In6NP5 (Pmm2) by PET-OMat-S (machine-learned potential) -> Debye characteristic temperature from elastic data 295.9 K
stannite Cu2ZnGeSe4 (I-42m), -2% biaxial strain in the (001) plane by r²SCAN -> strain component in the direction normal to (001) 2.390 %
Sc2In2AlN5 (scandium indium aluminum nitride) (R-3m) by PBEsol -> compression modulus 206 GPa
NiAs-type NbS (P63/mmc), [1-100] axis strained uniaxially by -1% by PBEsol -> calculated electronic band gap 0.00 eV
W2TiMoTe8 (P-6m2) by rVV10 (remark: without LO-TO splitting) -> ω_max(Γ) 267 cm-1
intermetallic Ti6Fe4ZnIn (I4/mmm) by MACE-MPA-0 (machine-learned potential) -> average volume per atom 14.6 Å3/atom
intermetallic IrRhZnAl (F-43m), ε_biax = -0.8% in the (110) plane by LAK -> average DOS within approximately ±0.2 eV of the Fermi level 0.229 states/eV per atom, average Fermi velocity 9.956 10⁵ m/s
TiGeN2O (Cc) by r2SCAN+D3(BJ) -> ε∞ (isotropic average) 4.584, long-wavelength index of refraction (isotropic average) 2.141
intermetallic CuHfSn (P63mc), with the lattice vectors of CuTiSn by r²SCAN -> resistivity ρ at 300 K 29.7 μΩ cm
Li2SrGeS4 (I-42m) by DD-r2SCANH -> calculated minimum direct band gap 3.934 eV; vs measured: band gap = 3.75 eV (tetragonal)
RaAlInBr6 (radium aluminum indium bromide) (R3) by r2SCAN+D3(BJ) -> E_f -1.64 eV per atom
SrCd2PbTeSe3 (Pm) by PET-OMAD-S (machine-learned potential) (remark: without LO-TO splitting) -> ω_max(Γ) 199 cm-1
intermetallic Au7Cu (Fm-3m) by PBEsol (remark: without LO-TO splitting) -> ω_max(Γ) 169 cm-1
TiInSb (titanium indium antimonide) (P4/nmm) by r²SCAN -> density 7.220 g/cm³, average nearest-neighbor distance 2.863 Å, cell parameter a 3.976 Å, cell parameter along the c axis 8.276 Å, ⟨d⟩ from the In site to its 8 NNs 2.938 Å
AlB4N4P (R3m), +3.6% shear strain between [11-20] and [1-100] by mBEEF -> average DOS within approximately ±0.2 eV of the Fermi level 0.017 states/eV per atom
CaCoMnGe2 (I-4m2) by PBEsol -> E_f -0.43 eV per atom
intermetallic TiV3Ru4 (Im-3m) by r2SCAN+SOC -> largest on-site spin moment 0.962 μB, maximum magnitude of the site-projected orbital moment 0.010 μB
SrYRu2Ge2 (strontium yttrium ruthenium germanide) (P4mm) by PBEsol -> average volume per atom 21.2 Å3/atom
SrZrO3 (P21/m) by r²SCAN -> ε(0) 7.8; vs measured: SrZrO3 (Pnma): static permittivity = 30 (ceramic, at 11 GHz)
Mg4Te3O (P-43m) by r²SCAN -> frequency of the lowest Γ-point optical mode (negative values denote imaginary frequencies) 59.03 cm-1
LiCo2Si (Fm-3m), on the lattice of MnCo2Si by r²SCAN -> average DOS within approximately ±0.2 eV of the Fermi level 0.442 states/eV per atom, average Fermi velocity 4.915 10⁵ m/s, largest on-site spin moment 0.000 μB
Y3AsTe2 (P-3m1), ε_biax = -0.75% in the (0001) plane by r²SCAN -> average DOS within approximately ±0.2 eV of the Fermi level 0.446 states/eV per atom, E_strain 0.956 meV/atom, mean in-plane stress (negative in compression) -0.760 GPa
intermetallic Au3Pd2In (P-6m2) by optB88-vdW -> E_f -0.11 eV per atom
CdHg3STe3 (R3m) by Stillinger-Weber (force field) -> G_VRH 17.58 GPa, aggregate Young's modulus Y (VRH) 46.90 GPa, elastic stiffness coefficient c11 72.92 GPa, elastic stiffness coefficient c12 36.39 GPa, elastic stiffness coefficient c13 32.63 GPa, elastic stiffness coefficient c33 74.33 GPa
Au2ZrAl (P4/mmm), on the lattice of Au2AgAl by r2SCAN+D3(BJ) (remark: doubtful) -> average DOS within approximately ±0.2 eV of the Fermi level 0.601 states/eV per atom, average Fermi velocity 5.671 10⁵ m/s
CaCuGe (calcium copper germanide) (P4/nmm) by HSEsol -> calculated electronic band gap 0.00 eV
IrNiSi4 (R-3m) by PBEsol -> average DOS within approximately ±0.2 eV of the Fermi level 0.224 states/eV per atom, G_VRH 45.07 GPa, aggregate Young's modulus Y (VRH) 124.6 GPa, elastic stiffness coefficient c11 236.6 GPa, elastic stiffness coefficient c12 146.6 GPa, elastic stiffness coefficient c13 136.2 GPa
WSi3C4 (Amm2) by r²SCAN -> average volume per atom 11.1 Å3/atom
Rb2AgAuTe2 (rubidium silver gold telluride) (P-6m2) by optB88-vdW -> E_f -0.69 eV per atom
B7N5P2 (I-4m2) by PBEsol -> Debye characteristic temperature from elastic data 1504 K
BaHfV2O8 (P-3m1) by LDA -> average volume per atom 15.9 Å3/atom
In3Ga2AlSb6 (indium gallium aluminum antimonide) (P3m1) by PBEsol -> elastic stiffness coefficient c44 18.78 GPa, Poisson's ratio νH in the Hill approximation 0.281, estimated Vickers hardness (empirical correlation) 3.587 GPa, polycrystalline longitudinal sound velocity 3.794 km/s, transverse acoustic velocity vT in polycrystalline form 2.093 km/s, Debye characteristic temperature from elastic data 219.4 K